First-principles data

| crystal | symmetry | method | magnetic moment [μB/atom] |
|---|---|---|---|
| Co₉Lu₂Ge₈ | P6/mmm | DFT-r2SCAN | 0.00 |